Task: estimate the HSE06 on r²SCAN geometries result for an O atom (bonded to 1 In and 3 Ga; 2.64 Å from the defect) at an O vacancy holding one H (charge -1; as H on metal; the missing O was bonded to 1 In and 3 Ga; nearest metals In at 2.0 Å, Ga at 2.1 Å, Ga at 2.2 Å, Ga at 2.4 Å and Ga at 3.2 Å) in amorphous indium-gallium oxide (1:2 In:Ga) (remark: such values missed their lab check; a learned potential made the glass; metals trap two of the electrons, and in HSE06 such forms are almost never as stable as charge +1).
Answer: quadrupole coupling C_Q of ¹⁷O 4.15 MHz

Q: What does r²SCAN+rVV10 give for the etch step (*O)3Si(CH3) + HF(g) → (*O)2SiF(CH3) + *OH (HF breaking the Si-O back bond) on a-SiO2 surface at a coverage of 4.1 Si-CH3 nm⁻² (Si site with initial Si-O bond lengths of 1.62, 1.64 and 1.67 Å and Si-C of 1.85 Å, cleavage of the 1.62 Å bond, 1.45 nm² surface cell) (remark: one patch of a glass that a learned potential made; one site of one small amorphous model)?
A: The highest occupied level of the slab (before the step, relative to vacuum) is -7.25 eV, the lowest unoccupied level of the slab (before the step, relative to vacuum) is -1.11 eV and the change in the cell's outward dipole (at the transition state, from the surface before the step) is -0.22 e Å.

Task: estimate the PBE0-D3(BJ)/SMD//B3LYP-D4 with 12 explicit outer waters result for the ligand substitution reaction [Bi(H2O)8]³⁺ + C3H4N2 → [Bi(C3H4N2)(H2O)7]³⁺ + H2O in water (ligand, in any protonation state: imidazole) (remark: the same calculation in ωB97M-V/SMD missed its lab check; the method's mean absolute error on like measurements is 2.2 log units).
Answer: log10 of the binding constant at 25 °C 2.4

Q: What does DLPNO-CCSD(T)/CBS//B3LYP-D4 plus ωB97M-V/SMD solvation with no outer waters give for the aqueous equilibrium [Ru(H2O)6]²⁺ + C2H3N3 ⇌ [Ru(C2H3N3)(H2O)5]²⁺ + H2O (ligand, in any protonation state: 1,2,4-triazole) (remark: the same calculation in ωB97M-V/SMD missed its lab check; the method's mean absolute error on like measurements is 9.5 log units)?
A: The log10 of the binding constant at 25 °C is 8.1.

Task: estimate the PBE0-D3(BJ) result for gaseous CHF3.
Answer: C-H distance (centre to ligand) 1.091 Å, C-F distance (centre to ligand) 1.332 Å, intrinsic atomic orbital charge on the central C 0.73 e and Bader charge on the central C 1.89 e

Task: estimate the r²SCAN+rVV10//rev-vdW-DF2 result for HCHO(ads) → HCO(ads) + H(ads) on Al-terminated Al3Ti(110) (remark: not checked against measurements).
Answer: reaction energy (each species adsorbed separately) 0.45 eV

Q: What does RPBE//rev-vdW-DF2 give for the reaction PH3* → PH2* + H* on Ni/Si-terminated NiSi(111)?
A: The activation barrier from the adsorbed reactant is 0.42 eV and the energy of the transition state relative to the gas-phase reactant is 0.10 eV.

Task: estimate the ωB97M-V//ωB97X-D3(BJ) result for the gas-phase dissociative ionization e⁻ + RhCp(CO)(PF3) → RhCp(CO) + PF3⁺ + 2 e⁻ (remark: not checked against measurements; a ground state's spin is unsure).
Answer: thermochemical threshold energy at 0 K 13.67 eV

Q: What does RPBE//r²SCAN+rVV10 give for the removal of one surface atom as SO2(g) on O-substituted monolayer MoS2 (5.7 S replaced per nm², 2 O per replaced S) (1.40 nm² surface cell) (remark: not checked against measurements; a rebuilt layer, which a real surface needn't reach; an upper bound)?
A: The removal energy (at the easiest site found, with any ligands taken from the surface) is 0.41 eV.

Task: estimate the r²SCAN ΔSCF on r²SCAN+rVV10 geometries result for an O atom (in C5H13AlO; bonded to C and Al, and to Si of the surface) of reacted AlMe2(OiPr) (inserted into a surface Ge-Si bond) on Si0.5Ge0.5(100)-(2×1):H with one H per dimer atom (coverage = 0.82/nm2) (remark: its lab check passed, but had no case like this; one random arrangement of the alloy; other products may be lower).
Answer: core-level O 1s binding energy (from the vacuum level of the adsorbate-free surface, calibrated to one measured line) 537.69 eV

Q: What does LAK ΔSCF on r²SCAN geometries give for an O atom (neighbours Ga at 1.83 Å (which has 5 O), In at 2.09 Å (6 O), In at 2.18 Å (5 O)) in amorphous In-Ga-Zn-O (In:Ga:Zn = 4:1:1) (defect-free, melt-quenched sample 3) (remark: not checked against measurements; a learned potential made the glass)?
A: The core-level O 1s binding-energy shift (relative to its element's mean in the defect-free film) is -0.27 eV.

Q: What does ωB97M-V//ωB97X-D3(BJ) give for H2O⁺ formation by elimination of neutral AlH2 from gas-phase AlH2(OH2)⁺ (remark: not checked against measurements)?
A: The dissociation energy at 0 K is 7.62 eV.

Q: What does r²SCAN+rVV10//rev-vdW-DF2 give for CHNH2(a) → CHNH(a) + H(a) on RhAl(110)-Al/Rh (remark: the same calculation in rev-vdW-DF2 missed its lab check)?
A: The activation barrier from the adsorbed reactant is 0.87 eV.

Q: What does r2SCAN meta-GGA give for a Ga atom (bonded to 4 O; 3.56 Å from the defect) at an O vacancy holding two H (charge +2; as one H on metal and a hydroxyl; the missing O was bonded to 2 In and 1 Zn; nearest metals In at 2.1 Å, Zn at 2.1 Å, In at 2.2 Å, Ga at 2.9 Å and Zn at 3.4 Å) in amorphous phase of InGaZnO4 (3 K/ps quench) (remark: not checked against measurements; a learned potential made the glass; without the cell's charged background, about 0.2 eV higher per unit of positive charge; with the core hole its sign may differ)?
A: The initial-state Ga 1s binding-energy shift (relative to its element's mean in the defect-free film) is -0.04 eV and the initial-state Ga 1s binding-energy shift (relative to the same atom without the defect) is 0.11 eV.

Task: estimate the r²SCAN+rVV10 result for fluorinated monoclinic HfO2(001), with 7.6 bridging F per nm², after adsorbing 1.9 HF per nm² (1.05 nm² cell) (remark: the starting surface has a lower form).
Answer: mean Bader charge (added F bonded to 1 Hf) -0.72 e and mean F-Hf bond length (added F bonded to 1 Hf) 1.943 Å

Task: estimate the rev-vdW-DF2//r²SCAN+rVV10 result for the etch step *NbF2 + *F → NbF3(g) (the Nb is an adatom, and takes F from the terrace) on Nb(110) + 3.3 F nm⁻² (terrace) (1.23 nm² surface cell) (remark: not checked against measurements).
Answer: reaction energy (to the adsorbed products, before desorption) 0.55 eV